DD-PBE0 on HSE06 geometries run on 2H-AlN, vacancy–Ge defect pair (V_Al–Ge_Al), charge 0, spin 1, about C1 symmetry, nucleus: Al with 4 N at 1.87 to 1.91 Å, 4.6 Å from the atom with the most spin (remark: the isotropic part lacks core polarization) finished: isotropic hyperfine parameter a for ²⁷Al = -13.9 MHz, ²⁷Al dipolar hyperfine coupling b (A∥ = a_iso + 2b) = 0.52 MHz
HSE06 run on α-Al2O3, Ru substitutional on Al, charge +2, spin 3/2, about C3 symmetry, nucleus: Al with 6 O at 1.82 to 2.05 Å, 3.6 Å from the atom with the most spin, mean of 3 alike (remark: the isotropic part lacks core polarization) finished: isotropic hyperfine parameter a for ²⁷Al = 1.04 MHz, ²⁷Al dipolar hyperfine coupling b (A∥ = a_iso + 2b) = 0.65 MHz